Formula, Symmetry, Case, Method, Remark, Result, expt.
AlB4N5, "Imm2, orthorhombic", -, r²SCAN, doubtful, hole mass (harmonic mean over directions) 0.746 m_e, -
PdTl2Cl6, "Fm-3m, cubic", -, r²SCAN, -, hole mass (harmonic mean over directions) 2.000 m_e, -
BaCoSO, "P21/m, monoclinic", -, GGA-PBEsol, -, net magnetic moment 0.0 μB per atom, -
Pd9Al2In, "Immm, orthorhombic", -, PET-MAD-S 1.6 (machine-learned potential), -, volume 15 Å³ per atom, -
Ir2AgAuSn8, I4/mmm, -, MACE-MPA-0 (machine-learned potential), -, lowest optical phonon at the zone centre (negative if imaginary) 54.13 cm⁻¹, -
SnCGeSi5, Pmm2, -, WC, doubtful: it includes the strain energy of another functional's geometry, energy of mixing from Sn2GeSi5 and C2GeSi5 in the Pmm2 structure 136.1 meV/atom, -
Zr3Zn2In, "P4/mmm, tetragonal", -, LDA, doubtful: it includes the strain energy of another functional's geometry, formation energy -0.3 eV per atom, -
La3YAs4, "Cmmm, orthorhombic", -, r²SCAN, -, lowest optical phonon at the zone centre (negative if imaginary) 80.45 cm⁻¹, -
CrGa2O4, "P-3m1, trigonal", -, r2SCAN+rVV10, -, formation energy -2.0 eV per atom, -
KHI2, "I4/mcm, tetragonal", -, MACE-MPA-0 (machine-learned potential), -, formation energy -0.9 eV per atom, -
C, Fd-3m, +2.4% uniaxial strain along [111], HSE12s, -, computed smallest direct gap 6.579 eV, "unstrained C (diamond, Fd-3m): smallest direct gap 7.5 eV (approximate)"
NaYSSe, "R3m, rhombohedral", -, HSE, -, computed smallest direct gap 3.783 eV, -
SnVSe2Te2, "P3m1, trigonal", -, rVV10, -, density of states within about 0.2 eV of the Fermi level 0.519 states/eV per atom; spin polarisation near the Fermi level 11.39 %; largest spin moment on one atom 1.019 μB, -
PbCl4, "I-42m, tetragonal", at 6 GPa, HSE06+D3, -, computed smallest direct gap 2.598 eV, -
TiWGeSi3, C2, -, GGA-PBEsol, -, formation energy -0.4 eV per atom, -
TlIn3H4S4, "P1, triclinic", -, HSE06+D3(BJ), -, computed band gap 2.2 eV, -